Q: What does HSE06 give for Sc3S2 (space group R-3c) (remark: doubtful: it includes the strain energy of another functional's geometry)?
A: The formation enthalpy is -1.57 eV atom⁻¹.

Q: What does r2SCAN give for the (010) surface of Nb4W3 (space group Cm) (8.0 Å film)?
A: The work function is 3.84 eV.

Q: What does r²SCAN+rVV10 give for palladium on the silicon site in MnFe2Si (space group Fm-3m) (1 in 8) (remark: doubtful: it includes the strain energy of another functional's geometry)?
A: The substitutional energy is 3.15 eV.

Task: estimate the r²SCAN+SOC result for a neutral tantalum vacancy in TaTi3C4 (space group Cmmm) (48-atom cell, from the pure elements) (remark: doubtful: it includes the strain energy of another functional's geometry).
Answer: ΔEf 7.88 eV

Q: What does PBEsol+DMFT give for CrPtPd6 (space group P4/mmm)?
A: The highest long-lived on-site d-electron moment in the paramagnetic (PM) phase is 4.219 μ_B and the largest instantaneous d-shell magnetic moment is 4.327 μ_B.

Task: estimate the r²SCAN+SOC result for the (110) surface of CdF2 (space group P42/mnm) (18.1 Å film).
Answer: E_vac − E_CBM 5.23 eV
As measured, CdF2 (fluorite, Fm-3m) has an electron affinity of 4 eV (single crystal, photoemission yield).

Q: What does r2SCAN give for the (10-10) surface of MnSn (space group P6/mmm) (7.7 Å film)?
A: The total magnetic moment per atom is 1.73 Bohr magnetons per atom.

Task: estimate the PBEsol result for LiBiZr2O6 (space group R3).
Answer: formation enthalpy -2.66 eV atom⁻¹

Task: estimate the LDA result for bismuth on the tin site in Mg8SiSn3 (space group Pm-3m) (1 in 6).
Answer: computed occupied-unoccupied gap 0.000 eV

Q: What does PBEsol give for a (100)-oriented surface of Hf3NbCN2 (space group I4mm) (11.2 Å film)?
A: The computed electronic band gap is 0.00 eV.

Task: estimate the BEEF-vdW result for Cu10Sn5Te13I2 (space group Cm) (middle pair) (remark: doubtful: it includes the strain energy of another functional's geometry).
Answer: E(pair) − E(isolated defects) -0.511 eV

Task: estimate the PBEsol result for a (11-20)-oriented surface of RhCo5Ni (space group R3m) (6.3 Å film).
Answer: surface energy γ 2.68 J m-2

Task: estimate the rVV10 result for tin on the sulfur site in CdI2-type silicon disulfide (1 in 48) (remark: doubtful).
Answer: substitutional energy 3.05 eV

Q: What does LDA give for Bi substituting for Te (next to 3 Sc) in Sc2GeSb2Te7 (space group P-3m1) (1 in 21) (remark: doubtful: it includes the strain energy of another functional's geometry)?
A: The substitutional energy is 1.85 eV.

Task: estimate the PBEsol result for the (111) surface of Rb2ReCl6 (space group Fm-3m) (23.0 Å film) (remark: not the ground state).
Answer: VBM depth below vacuum 5.16 eV

Q: What does vdW-DF3-opt1 give for a (101)-oriented surface of ZrRh5Al4 (space group P4/mmm) (8.7 Å film)?
A: The work function is 4.11 eV.

Q: What does PBEsol give for Zr6AlGaSe2 (space group Amm2)?
A: The formation enthalpy is -0.74 eV atom⁻¹.

Q: What does SG4 give for Li4Ge2S3O3 (space group P1) (remark: doubtful: it includes the strain energy of another functional's geometry)?
A: The mixing enthalpy with respect to Imm2 Li2GeO3 and Imm2 Li2GeS3 is 123.7 meV per atom.

Q: What does HISS+SOC give for a (110)-oriented surface of strontium pyrovanadate (space group C2/m) (5.9 Å film)?
A: The VBM depth below vacuum is 7.88 eV.

Task: estimate the LDA result for Cd5Zn5S8Se2 (space group Cm).
Answer: computed width of the largest electronic gap close to EF 0.920 eV and computed occupied-unoccupied gap 0.920 eV

Q: What does r2SCAN give for the (100) surface of Mn4FeNi5 (space group C2/m) (11.5 Å film)?
A: The work function is 3.81 eV.

Q: What does TM give for TiGeN2O (space group Cc)?
A: The reciprocal of the direction-averaged inverse hole effective mass is 1.885 m_0.

Q: What does r2SCAN give for V substituting for Ti (next to 4 Pt, 4 Ti and 4 Zn) in Ti3Pt2Zn (space group Pmma) (1 in 12) (remark: doubtful: it includes the strain energy of another functional's geometry)?
A: The substitutional energy is 0.57 eV.

Task: estimate the r²SCAN+SOC result for a (11-20)-oriented surface of KTlCl2 (space group R3m) (6.5 Å film) (remark: doubtful: it includes the strain energy of another functional's geometry).
Answer: surface energy γ 0.20 J m-2

Task: estimate the PBEsol result for a (010)-oriented surface of Pd4Au3Sn2 (space group C2/m) (4.1 Å film) (remark: doubtful).
Answer: mean density of states in a window of roughly ±0.2 eV centred on EF 0.455 states/eV per atom

Task: estimate the LDA result for phosphorus on the sulfur site in Cs2CdS2 (space group Ibam) (1 in 12).
Answer: computed occupied-unoccupied gap 0.229 eV

Q: What does HSEsol give for a slab cut parallel to the (010) plane of Ag2PdF4 (about 9 Å thick (on the ordered crystal's own axes), with H for the outermost F)?
A: The computed smallest valence-to-conduction band gap at the same k-point is 2.840 eV.

Task: estimate the PBEsol result for Al substituting for Ge (site 1 of 8) in TaNb2MoGe8 (space group Pm) (1 in 16).
Answer: substitutional energy 0.73 eV

Q: What does HSE06 give for TiV7O16 (space group P1)?
A: The maximum spin magnetic moment on a single atom is 0.862 μ_B.

Task: estimate the PET-OMat-S (machine-learned potential) result for nickel on the manganese site in Li2MnBr5 (space group Cm) (1 in 4).
Answer: substitutional energy 1.83 eV

Q: What does PET-MAD-S 1.6 (machine-learned potential) give for bromine on the phosphorus site in chalcopyrite zinc tin phosphide (space group I-42d) (1 in 16)?
A: The substitutional energy is 0.84 eV.

Q: What does LDA give for a (10-11)-oriented surface of iridium (space group R-3m) (11.7 Å film)?
A: The mean density of states in a window of roughly ±0.2 eV centred on EF is 1.273 states/eV per atom.